DFT results

r2SCAN run on BeLa3SbS7 (No. 173) finished: electron DOS effective mass = 2.6 m0, 300 K effective density of conduction-band states N_C = 1e+20 per cm³, energy difference between the first and second conduction bands = 0.31 eV, effective hole mass = 1.8 m0, hole DOS mass m_dh = 3.1 m0, VB effective density of states at 300 K = 1.4e+20 per cm³
r2SCAN run on SrHCl3 (P21/c) finished: electron DOS effective mass = 0.43 m0, 300 K effective density of conduction-band states N_C = 7.2e+18 per cm³, energy difference between the first and second conduction bands = 0.30 eV, effective hole mass = 4.8 m0, hole DOS mass m_dh = 5.4 m0, VB effective density of states at 300 K = 3.2e+20 per cm³
r2SCAN run on ZnGa2Se2S2 (P1) finished: electron DOS effective mass = 0.21 m0, 300 K effective density of conduction-band states N_C = 2.4e+18 per cm³, energy difference between the first and second conduction bands = 0.93 eV, effective hole mass = 0.72 m0, hole DOS mass m_dh = 1.6 m0, VB effective density of states at 300 K = 5.1e+19 per cm³
r²SCAN+rVV10 run on MoSe2 (No. 187) finished: electron DOS effective mass = 2.5 m0, 300 K effective density of conduction-band states N_C = 1e+20 per cm³, energy difference between the first and second conduction bands = 0.66 eV, effective hole mass = 1.2 m0, hole DOS mass m_dh = 1.3 m0, VB effective density of states at 300 K = 3.7e+19 per cm³; vs lab value: MoSe2 (phase not stated): hole mass 0.67 m_e (monolayer, spin-resolved, lighter of two spin-split valence bands)
r²SCAN+U run on Ca2Cr2O5 (Ima2) finished: electron DOS effective mass = 5.5 m0, 300 K effective density of conduction-band states N_C = 3.2e+20 per cm³, splitting between the lowest CB and the next like-spin CB = 0.00 eV, effective hole mass = 2.4 m0, hole DOS mass m_dh = 7.0 m0, VB effective density of states at 300 K = 4.7e+20 per cm³
r2SCAN run on RbLiRuO4 (P63) finished: electron DOS effective mass = 15 m0, 300 K effective density of conduction-band states N_C = 1.4e+21 per cm³, splitting between the lowest CB and the next like-spin CB = 0.03 eV, effective hole mass = 24 m0, hole DOS mass m_dh = 20 m0, VB effective density of states at 300 K = 2.3e+21 per cm³
r2SCAN run on TiGa2MgO6 (No. 146) finished: electron DOS effective mass = 12 m0, 300 K effective density of conduction-band states N_C = 1e+21 per cm³, energy difference between the first and second conduction bands = 0.07 eV, effective hole mass = 3.8 m0, hole DOS mass m_dh = 5.4 m0, VB effective density of states at 300 K = 3.1e+20 per cm³
r2SCAN run on MoIn6O12 (No. 148) finished: electron DOS effective mass = 7.5 m0, 300 K effective density of conduction-band states N_C = 5.2e+20 per cm³, energy difference between the first and second conduction bands = 0.08 eV, effective hole mass = 6.9 m0, hole DOS mass m_dh = 10 m0, VB effective density of states at 300 K = 8.3e+20 per cm³
r²SCAN+rVV10 run on BaAs2S4 (P1) finished: electron DOS effective mass = 3.1 m0, 300 K effective density of conduction-band states N_C = 1.4e+20 per cm³, energy difference between the first and second conduction bands = 0.23 eV, effective hole mass = 1.2 m0, hole DOS mass m_dh = 2.3 m0, VB effective density of states at 300 K = 8.5e+19 per cm³
r²SCAN+rVV10 run on NpCaNa2Br8 (No. 10) finished: electron DOS effective mass = 6.9 m0, 300 K effective density of conduction-band states N_C = 4.5e+20 per cm³, splitting between the lowest CB and the next like-spin CB = 0.00 eV, exchange splitting between the conduction band minima of the two spin channels = 0.84 eV, effective hole mass = 6.0 m0, hole DOS mass m_dh = 3.3 m0
r²SCAN+U run on GeVO4 (No. 82) finished: electron DOS effective mass = 6.1 m0, 300 K effective density of conduction-band states N_C = 3.8e+20 per cm³, splitting between the lowest CB and the next like-spin CB = 0.87 eV, exchange splitting between the conduction band minima of the two spin channels = 0.84 eV, effective hole mass = 3.6 m0, hole DOS mass m_dh = 5.4 m0
r²SCAN+rVV10 run on SrTeSe2 (Pm) finished: electron DOS effective mass = 1.1 m0, 300 K effective density of conduction-band states N_C = 2.9e+19 per cm³, energy difference between the first and second conduction bands = 0.36 eV, effective hole mass = 1.5 m0, hole DOS mass m_dh = 3.0 m0, VB effective density of states at 300 K = 1.3e+20 per cm³
r2SCAN run on Ca6Si6O17(OH)2 (P-1) finished: electron DOS effective mass = 0.52 m0, 300 K effective density of conduction-band states N_C = 9.4e+18 per cm³, energy difference between the first and second conduction bands = 1.42 eV, effective hole mass = 3.5 m0, hole DOS mass m_dh = 6.7 m0, VB effective density of states at 300 K = 4.3e+20 per cm³
r2SCAN run on Sn2PdNiHf2 (No. 6) finished: electron DOS effective mass = 0.61 m0, 300 K effective density of conduction-band states N_C = 1.2e+19 per cm³, energy difference between the first and second conduction bands = 0.17 eV, effective hole mass = 0.90 m0, hole DOS mass m_dh = 1.7 m0, VB effective density of states at 300 K = 5.6e+19 per cm³
r²SCAN+U run on Ga2Fe2Ca3O10 (No. 7) finished: electron DOS effective mass = 1.6 m0, 300 K effective density of conduction-band states N_C = 5.1e+19 per cm³, splitting between the lowest CB and the next like-spin CB = 0.22 eV, exchange splitting between the conduction band minima of the two spin channels = 1.05 eV, effective hole mass = 1.3 m0, hole DOS mass m_dh = 2.7 m0
r²SCAN+rVV10 run on InPdTlCl6 (No. 149) finished: electron DOS effective mass = 7.3 m0, 300 K effective density of conduction-band states N_C = 4.9e+20 per cm³, splitting between the lowest CB and the next like-spin CB = 0.01 eV, effective hole mass = 3.7 m0, hole DOS mass m_dh = 4.6 m0, VB effective density of states at 300 K = 2.5e+20 per cm³